Computed values

* Cu$_{2}$SnZnO$_{4}$ in P2/m, at p = 16 GPa: r2SCAN mass density 6.889 g/cc, average distance from each atom to its closest neighbor 1.862 Å, mean distance between the copper site and the 6 closest atoms 2.603 Å
* Zr2SiC in P63/mmc: SG4 calculated band gap 0.00 eV
* Pt10CoNi in P2/m: HSE06 (remark: not the ground state) formation energy -0.17 eV atom⁻¹
* Ta$_{3}$W$_{3}$Mo$_{2}$ in Immm, under uniaxial strain of +1.2% in the [001] direction: HSE06 electronic DOS in a window of about ±0.2 eV centered on the Fermi energy 0.434 states/eV per atom, E$_{strain}$ 1.958 meV atom⁻¹, stress along the uniaxial loading direction (positive for tension) 3.358 GPa